AgO$_{2}$RbSTl$_{4}$ (No. 123) / MACE-MPA-0 (machine-learned potential) (remark: doubtful: the cell and its end members may not have kept one structure) / energy of mixing from Rb5AgO2S and Tl5AgO2S in the P4/mmm structure -12.43 meV/atom
AgO$_{2}$Rb$_{3}$STl$_{2}$ (No. 115) / MACE-MPA-0 (machine-learned potential) (remark: doubtful: the cell and its end members may not have kept one structure) / energy of mixing from Rb5AgO2S and Tl5AgO2S in the P4/mmm structure -21.23 meV/atom